[DFT (LDA)] RbLaS₂ (R3̄m), neutral La monovacancy, cell size N_atoms = 28: M_tot per cell = 2.995 Bohr magnetons, maximum site-projected spin moment = 0.226 Bohr magnetons
[BEEF-vdW] chalcopyrite magnesium germanium phosphide, substitutional Ni on the Ge site, sublattice concentration 1/8: M_tot per cell = 1.997 Bohr magnetons, maximum site-projected spin moment = 0.722 Bohr magnetons
[DFT (r2SCAN)] Na₃InCl₆ (R3), neutral interstitial Cl, cell size N_atoms = 30: M_tot per cell = 1 Bohr magnetons, maximum site-projected spin moment = 0.431 Bohr magnetons
[DFT (r2SCAN)] cubic perovskite strontium metasilicate, substitutional Ir on the Si site, sublattice concentration 1/8: M_tot per cell = 1 Bohr magnetons
[DFT-PBEsol] Al2Ge2O7 (P21/m), Sb substituting for Ge (site 1 of 2), 1 in 8: M_tot per cell = 0.967 Bohr magnetons, maximum site-projected spin moment = 0.180 Bohr magnetons
[LDA+U] CrAsSe (Pca21), neutral As interstitial, 24-atom cell (remark: doubtful: the moment doesn't fit the electron count, so bands are partly filled on this k-mesh): M_tot per cell = 24.65 Bohr magnetons, maximum site-projected spin moment = 3.423 Bohr magnetons
[hybrid DFT (HSE06)] rhombohedral Y₂Fe₁₇N₃ (R3̄m), neutral Fe monovacancy (site 3 of 4), cell size N_atoms = 44: M_tot per cell = 94.7 Bohr magnetons, maximum site-projected spin moment = 3.232 Bohr magnetons
[DFT (r2SCAN)] PbPdF₄ (I4/mcm), substitutional Cu on the Pd site, sublattice concentration 1/4: M_tot per cell = 1 Bohr magnetons, maximum site-projected spin moment = 0.761 Bohr magnetons
[DD-PBE0] Zr₂TiS₆ (P3̄m1), substitutional N on the S site (site 2 of 3), sublattice concentration 1/24 (remark: doubtful): M_tot per cell = 0.500 Bohr magnetons, maximum site-projected spin moment = 0.138 Bohr magnetons
[DFT (LDA)] antiperovskite Ca₃SnO (Pm3̄m), substitutional As on the Sn site, sublattice concentration 1/8 (remark: doubtful): M_tot per cell = 0.003 Bohr magnetons, maximum site-projected spin moment = 0.000 Bohr magnetons
[MS-PBEl] gurimite (barium orthovanadate), substitutional Ru on the vanadium site, sublattice concentration 1/8: M_tot per cell = 1 Bohr magnetons, maximum site-projected spin moment = 0.562 Bohr magnetons
[DFT (r2SCAN)] CsRbCd₂Sb₂ (P3̄m1), substitutional Sn on the Sb site, sublattice concentration 1/8 (remark: doubtful: the moment doesn't fit the electron count, so bands are partly filled on this k-mesh): M_tot per cell = 0.556 Bohr magnetons, maximum site-projected spin moment = 0.153 Bohr magnetons
[DFT-PBEsol] HfGeO4 (I41/a), Co substituting for Ge, 1 in 8: M_tot per cell = 5 Bohr magnetons, maximum site-projected spin moment = 2.977 Bohr magnetons
[DFT (LDA)] ZnV2O6 (Amm2), neutral Zn-on-V antisite (7-fold site), 36-atom cell (remark: doubtful): M_tot per cell = 0.000 Bohr magnetons, maximum site-projected spin moment = 0.000 Bohr magnetons
[r²SCAN+D3(BJ)-ATM] silver aluminium sulfide (P3m1), substitutional Sn on the S site (4-fold site), sublattice concentration 1/18: M_tot per cell = 2 Bohr magnetons, maximum site-projected spin moment = 0.380 Bohr magnetons
[DFT-PBEsol] KZnP (P6₃/mmc), substitutional Sn on the P site, sublattice concentration 1/8 (remark: doubtful: the moment doesn't fit the electron count, so bands are partly filled on this k-mesh): M_tot per cell = 0.556 Bohr magnetons, maximum site-projected spin moment = 0.091 Bohr magnetons
[SOGGA] B₆P₂AsSb₃ (P3m1), neutral Sb monovacancy (site 2 of 3), cell size N_atoms = 48: M_tot per cell = 1 Bohr magnetons, maximum site-projected spin moment = 0.262 Bohr magnetons
[DFT (LDA)] SrYAgSe₃ (C2/m), neutral Se antisite on the Ag site, cell size N_atoms = 36 (remark: doubtful): M_tot per cell = 0.333 Bohr magnetons, maximum site-projected spin moment = 0.065 Bohr magnetons
[DFT-PBEsol] rhombohedral silver fulminate (AgNCO), substitutional As on the C site, sublattice concentration 1/6: M_tot per cell = 1 Bohr magnetons, maximum site-projected spin moment = 0.215 Bohr magnetons
[hybrid DFT (HSE06)] Ga₂Al₄As₃Sb₃ (P3m1), neutral Ga antisite on the As site (next to 1 Al and 3 Ga), cell size N_atoms = 48 (remark: doubtful: the moment doesn't fit the electron count, so bands are partly filled on this k-mesh): M_tot per cell = 1 Bohr magnetons, maximum site-projected spin moment = 0.166 Bohr magnetons
[MS0] MgZnSSe (Cm), substitutional Li on the Zn site (site 1 of 3), sublattice concentration 1/9 (remark: doubtful): M_tot per cell = 0.246 Bohr magnetons, maximum site-projected spin moment = 0.032 Bohr magnetons
[hybrid DFT (HSE06)] Cu2InMnSe4 (I-42m), Ni substituting for Mn, 1 in 4: M_tot per cell = 15 Bohr magnetons, maximum site-projected spin moment = 4.412 Bohr magnetons
[DFT (r2SCAN)] silicon dioxide (P6₃22), substitutional Ir on the Si site, sublattice concentration 1/12: M_tot per cell = 1 Bohr magnetons, maximum site-projected spin moment = 0.429 Bohr magnetons
[DFT (r2SCAN)] NiAs-type magnesium telluride, substitutional vanadium on the Mg site, sublattice concentration 1/36: M_tot per cell = 3 Bohr magnetons, maximum site-projected spin moment = 2.787 Bohr magnetons
[rVV10] Nb₂WMoSe₈ (P3m1), substitutional Cr on the Nb site (site 1 of 2), sublattice concentration 1/8 (remark: doubtful: two programs disagree under rVV10): M_tot per cell = 3.207 Bohr magnetons
[DFT (r2SCAN)] aluminum monoxycarbide (I4̄2d), neutral H interstitial defect, cell size N_atoms = 32 (remark: doubtful): M_tot per cell = 0.258 Bohr magnetons, maximum site-projected spin moment = 0.005 Bohr magnetons
[hybrid DFT (HSE06)] La₂NiGaO₆ (C2/m), neutral Ga monovacancy, cell size N_atoms = 40 (remark: doubtful): M_tot per cell = 1 Bohr magnetons
[hybrid DFT (HSE06)] MnV2O4 (I41/amd), In substituting for Mn, 1 in 4 (remark: not the ground state): M_tot per cell = 32 Bohr magnetons, maximum site-projected spin moment = 4.527 Bohr magnetons
[DFT-PBEsol] rock-salt barium monoxide (Fm3̄m), substitutional Si on the O site, with 6.25% silicon: M_tot per cell = 2 Bohr magnetons, maximum site-projected spin moment = 0.987 Bohr magnetons
[rMS-RPBEl] RaHfO₃ (Pm3̄m), neutral interstitial O, cell size N_atoms = 35: M_tot per cell = 2 Bohr magnetons, maximum site-projected spin moment = 1.074 Bohr magnetons
[MS1] aluminum oxide (P2₁/c), substitutional P on the O site (site 1 of 3), with 4.17% phosphorus: M_tot per cell = 1.002 Bohr magnetons, maximum site-projected spin moment = 0.323 Bohr magnetons
[HSE03] L12 CrPt₃ (Pm3̄m), substitutional Sn on the Pt site, sublattice concentration 1/24 (remark: doubtful): M_tot per cell = 26.11 Bohr magnetons